Simulation summary

[r2SCAN] PdCdF4 (space group P21/c): ρ_calc = 6.16 g/cm^3, energy relative to competing phases = 21 meV per atom, cohesive energy = 3.38 eV/atom
[r²SCAN+U] FeMnLu2O6 (space group P21/c): ρ_calc = 8.44 g/cm^3
[r²SCAN+rVV10] CuBa2O2Br (space group R3m): ρ_calc = 4.94 g/cm^3, energy relative to competing phases = 233 meV per atom, cohesive energy = 4.67 eV/atom
[PBE] fluorite-type praseodymium dihydride: ρ_calc = 5.52 g/cm^3, energy relative to competing phases = -20 meV per atom, total DOS at the Fermi energy = 0.28 per eV per atom; vs expt.: density 5.65 g/cm³